Calculated properties

Formula	Space group	Theory	Remark	Magnetic moment [μ_B/atom]
Bi2MnTe4	R-3m	SCAN	in its own antiferromagnetic order	0.00
FeGe(OH)6	P1	DFT-PBEsol	-	0.29
monazite-type EuO4P	-	r2SCAN+D4	-	1.00
Co3V	P63/mmc	revPBE	-	0.00
full-Heusler InNi2Ti	-	DFT-PBEsol	-	0.00
antiperovskite CMgNi3	-	optB88-vdW	-	0.00
AlB2-type B2V	P6/mmm	r2SCAN+D4	-	0.00
Al2CuO4 spinel	-	rVV10	-	0.14